compound & case & functional & remark & result \\
\hline
SiGe (F-43m) with a substitutional magnesium concentration of 1.5×10²¹ cm⁻³ (6.25% of the germanium sublattice) & ordered alloy, neutral dopants in a periodic supercell, undoped r2SCAN lattice parameters, without SOC & LAK on r2SCAN geometries & not checked against measurements & rms hole–defect scattering matrix element of the dopant multiplied by supercell volume Ω, for q = 0.80 Å⁻¹ at 0.36 eV from the valence band maximum 220 eV Å³ \\
BAs (F-43m) with a substitutional silicon concentration of 2.3×10²¹ cm⁻³ (6.25% of the arsenic sublattice) & periodically repeated neutral dopants, lattice constants fixed at the undoped r2SCAN values, no SOC & HSE06 on r2SCAN geometries & not checked against measurements & rms hole–defect scattering matrix element of the dopant multiplied by supercell volume Ω, for q = 0.93 Å⁻¹ at 0.52 eV from the valence band maximum 62 eV Å³ \\